First-principles data

compound & space group & theory & result \\
\hline
Ag1 C2 O6 Y1 & C2/c, monoclinic & DFT (r2SCAN) & elastic constant (C46) 6.0 GPa \\
Fe1 Mn5 O24 P6 & P1, triclinic & r2SCAN+U & elastic constant (C24) 1.5 GPa; elastic constant (C25) 8.3 GPa; elastic constant (C26) 8.6 GPa; elastic constant (C34) 3.1 GPa; elastic constant (C35) 11.8 GPa; elastic constant (C36) 0.9 GPa \\
Ca1 O4 Si1 Sr1 & P2$_1$/m, monoclinic & DFT (r2SCAN) & elastic constant (C11) 148 GPa; elastic constant (C12) 34.8 GPa; elastic constant (C13) 65.6 GPa; elastic constant (C22) 105 GPa; elastic constant (C23) 42.4 GPa; elastic constant (C33) 181 GPa \\
TiV2B2 & P4/mbm & DFT (r2SCAN) & elastic constant (C11) 514 GPa; elastic constant (C12) 83.1 GPa; elastic constant (C13) 130 GPa; elastic constant (C33) 399 GPa; elastic constant (C44) 187 GPa; elastic constant (C66) 167 GPa \\
BaSr2Ga4 & Immm & DFT (r2SCAN) & elastic constant (C44) 25.3 GPa; elastic constant (C55) 18.8 GPa; elastic constant (C66) 24.3 GPa \\
C28H32N6 & P-1 & r2SCAN+rVV10 & elastic constant (C44) 10.2 GPa; elastic constant (C55) 3.1 GPa; elastic constant (C66) 2.3 GPa; elastic constant (C14) 0.1 GPa; elastic constant (C15) 0.0 GPa; elastic constant (C16) -0.3 GPa \\
Ir1 Sc1 Y1 & Pnma, orthorhombic & DFT (r2SCAN) & elastic constant (C44) 7.3 GPa; elastic constant (C55) 17.8 GPa; elastic constant (C66) 31.8 GPa \\
Ba1 Cu1 In1 Se3 & Cmcm, orthorhombic & r2SCAN+rVV10 & elastic constant (C44) 16.9 GPa; elastic constant (C55) 22.2 GPa; elastic constant (C66) 26.2 GPa \\
C1 N5 Zr6 & C2/m, monoclinic & DFT (r2SCAN) & elastic constant (C46) 31.2 GPa \\
Mo11 Ti1 & Cmmm, orthorhombic & DFT (r2SCAN) & elastic constant (C44) 96.2 GPa; elastic constant (C55) 93.6 GPa; elastic constant (C66) 156 GPa \\
Cu1 Ni4 Sn1 & C2/m, monoclinic & DFT (r2SCAN) & elastic constant (C11) 275 GPa; elastic constant (C12) 168 GPa; elastic constant (C13) 134 GPa; elastic constant (C22) 236 GPa; elastic constant (C23) 157 GPa; elastic constant (C33) 253 GPa \\
Cu1 P1 Zr4 & P4/mcc, tetragonal & DFT (r2SCAN) & elastic constant (C11) 194 GPa; elastic constant (C12) 98.2 GPa; elastic constant (C13) 93.0 GPa; elastic constant (C33) 185 GPa; elastic constant (C44) 66.3 GPa; elastic constant (C66) 31.9 GPa \\
Au1 Bi2 La1 & P4/nmm, tetragonal & r2SCAN+rVV10 & elastic constant (C11) 99.4 GPa; elastic constant (C12) 44.7 GPa; elastic constant (C13) 57.4 GPa; elastic constant (C33) 79.6 GPa; elastic constant (C44) 25.9 GPa; elastic constant (C66) 33.4 GPa \\
Ag2 Ga4 La3 & C2/m, monoclinic & DFT (r2SCAN) & elastic constant (C46) -4.8 GPa \\
Se2 Si1 & P2$_1$/c, monoclinic & r2SCAN+rVV10 & elastic constant (C11) 24.6 GPa; elastic constant (C12) 10.5 GPa; elastic constant (C13) 1.7 GPa; elastic constant (C22) 21.2 GPa; elastic constant (C23) 11.8 GPa; elastic constant (C33) 49.4 GPa \\
In1 Mg1 Sc6 & P4/mmm, tetragonal & DFT (r2SCAN) & elastic constant (C11) 90.6 GPa; elastic constant (C12) 41.6 GPa; elastic constant (C13) 41.4 GPa; elastic constant (C33) 94.3 GPa; elastic constant (C44) 46.6 GPa; elastic constant (C66) 48.8 GPa \\
Ge3 Mg1 Rh4 Sr2 & P$\bar{4}$m2, tetragonal & DFT (r2SCAN) & elastic constant (C11) 165 GPa; elastic constant (C12) 73.1 GPa; elastic constant (C13) 90.1 GPa; elastic constant (C33) 147 GPa; elastic constant (C44) 48.0 GPa; elastic constant (C66) 57.2 GPa \\
B1 Er1 Fe4 & P6/mmm, hexagonal & DFT (r2SCAN) & elastic constant (C11) 276 GPa; elastic constant (C12) 90.4 GPa; elastic constant (C13) 94.0 GPa; elastic constant (C33) 306 GPa; elastic constant (C44) 86.8 GPa \\
Ga4 Ge3 Sr2 Zn1 & P$\bar{4}$m2, tetragonal & DFT (r2SCAN) & elastic constant (C11) 78.6 GPa; elastic constant (C12) 60.7 GPa; elastic constant (C13) 34.6 GPa; elastic constant (C33) 104 GPa; elastic constant (C44) 37.7 GPa; elastic constant (C66) 24.4 GPa \\
Al8 Mo1 Rh2 & Immm, orthorhombic & DFT (r2SCAN) & elastic constant (C44) 118 GPa; elastic constant (C55) 119 GPa; elastic constant (C66) 87.6 GPa \\
RhIrP6 & C2/m & DFT (r2SCAN) & elastic constant (C46) 0.0 GPa \\
Pt2 Yb1 & Fd$\bar{3}$m, cubic & DFT (r2SCAN) & elastic constant (C11) 238 GPa; elastic constant (C12) 126 GPa; elastic constant (C44) 86.7 GPa \\
Y2Cu2Bi & P4/mbm & DFT (r2SCAN) & elastic constant (C11) 130 GPa; elastic constant (C12) 51.3 GPa; elastic constant (C13) 48.9 GPa; elastic constant (C33) 123 GPa; elastic constant (C44) 40.6 GPa; elastic constant (C66) 37.5 GPa \\
Mn4 Nb1 Sn1 & F$\bar{4}$3m, cubic & DFT (r2SCAN) & elastic constant (C11) 160 GPa; elastic constant (C12) 52.1 GPa; elastic constant (C44) 71.5 GPa \\